ScAlBi₂O₆ (Cm); r²SCAN; static dielectric constant 23.0
Zn₈AgAu (P2/m); LDA; density of states within about 0.2 eV of the Fermi level 0.302 states/eV per atom
BaPd₃Au₂ (P6/mmm); r²SCAN; resistivity from phonons at 300 K (in the basal plane) 31.11 μΩ cm; resistivity from phonons at 300 K (along c) 9.203 μΩ cm; electrons' mean free path at 300 K 16.03 nm
Tl₄BiSb₃ (I4/mmm), on the lattice of In4BiSb3; v2-sregTM; density of states within about 0.2 eV of the Fermi level 0.488 states/eV per atom
Ta₈NiSi₃ (P422); MACE-MPA-0 (machine-learned potential); lowest optical phonon at the zone centre (negative if imaginary) 84.93 cm⁻¹
ZnGeN2 (R-3m); PET-OMAD-S+D3(BJ) (machine-learned potential); shear modulus (Hill average) 117.2 GPa; Young's modulus (Hill average) 298.3 GPa; elastic constant C11 477.8 GPa; elastic constant C12 124.9 GPa; elastic constant C13 78.77 GPa; elastic constant C33 446.7 GPa
Fe₃PdP (Pm-3m); rVV10; volume 14.9 Å³ per atom
TlScF₆ (R-3), at 10 GPa; LDA; lowest optical phonon at the zone centre (negative if imaginary) 19.23 cm⁻¹